Simulation summary

Within LDA, CrS (chromium(II) sulfide) (P6_3/mmc, no. 194) (remark: not the ground state; doubtful: it relaxed to a cell whose proportions differ from the given one's by over 8%) is found to have an E_f of -0.62 eV/atom. In experiments on CrS (phase not stated), the formation enthalpy is -155.7 kJ/mol (298 K). ordered Sn0.25Si0.75S2 (C2, no. 5) was studied in HSE06, where its average distance from the S site to its 2 nearest neighbors equals 2.204 Å. Within r2SCAN+D3(BJ), ordered Sn0.75Ge0.25Se2 (P-3m1, no. 164) is found to have a volume per atom of 25.4 Å3/atom. Within LDA, ZnHgSSe (P2/m, no. 10) is found to have a near-Fermi-level density of states (DOS, window half-width ≈ 0.2 eV) of 0.281 states/eV per atom.